First-principles data

When the ligand transfer F* + HCl → Cl* + HF, which hands Cl to the added Zn atom (originally bonded to 5 F) on ZnF2(110) with one added ZnF2 unit (1.65 nm² cell) is calculated with r2SCAN+rVV10, the chlorine-zinc distance in the transition-state geometry, for the bond that forms is 2.33 Å, the hydrogen-fluorine distance in the transition-state geometry, for the bond that forms is 1.38 Å, the H-Cl separation at the saddle point (bond broken in the reaction) is 1.41 Å, the r‡(F-Zn), shorter of two cleaved bonds is 1.97 Å, the F-Zn interatomic distance at the saddle point, longer of two bonds the reaction breaks is 2.16 Å and the lower bound on the imaginary frequency of the transition state is 183 cm⁻¹.